Crystal, Symmetry, Case, Functional, Remark, Result
Sn5Se2Te3, R-3m, with the lattice vectors of Ge5Se2Te3, GGA-PBEsol, -, N(E) within ~0.2 eV of EF 0.126 states/eV per atom
Bi4Sn, I4/mmm, -, GGA-PBE, -, N(E) within ~0.2 eV of EF 0.616 states/eV per atom
Ca2CrNiO6, P4/mmm, -, BLYP, -, N(E) within ~0.2 eV of EF 0.455 states/eV per atom; spin polarization around the Fermi energy 64.75 %
SnSi2CGe2, Imm2, +1.2% (001) biaxial strain, GGA-PBE, -, N(E) within ~0.2 eV of EF 0.225 states/eV per atom
In2CuP, Cmcm, -, GGA-PBEsol, doubtful, N(E) within ~0.2 eV of EF 0.294 states/eV per atom
MnFe, Pm-3m, -, GGA-PBEsol, -, N(E) within ~0.2 eV of EF 1.137 states/eV per atom; avg. Fermi velocity vF 3.124 10⁵ m/s; spin polarization around the Fermi energy 50.54 %; largest single-site spin moment (m_max) 1.622 Bohr magnetons
PbSi3C2Ge2, P3m1, pressure: 6 GPa, rev-vdW-DF2, "doubtful: the k-mesh, or the interpolation on it, may be too coarse", N(E) within ~0.2 eV of EF 0.174 states/eV per atom
Sc3Ge2Cl, P-3m1, -, GGA-PBE, -, N(E) within ~0.2 eV of EF 0.300 states/eV per atom
infinite-layer CaCuO2, -, -, PW91, -, N(E) within ~0.2 eV of EF 0.184 states/eV per atom; avg. Fermi velocity vF 6.501 10⁵ m/s
CoCuSn2, P-3m1, "-2.4% biaxial strain in the (11-20) plane, other dimensions held", GGA-PBEsol, -, N(E) within ~0.2 eV of EF 0.581 states/eV per atom; avg. Fermi velocity vF 5.869 10⁵ m/s; E_strain 18.48 meV/atom
PtIr2Al6, Pmmm, +0.5% (001) biaxial strain, GGA-PBEsol, -, N(E) within ~0.2 eV of EF 0.403 states/eV per atom; E_strain 1.018 meV/atom; mean biaxial stress (tension positive) 1.789 GPa
TaNbO4, Cmmm, pressure: 9 GPa, GGA-PBE, -, N(E) within ~0.2 eV of EF 0.453 states/eV per atom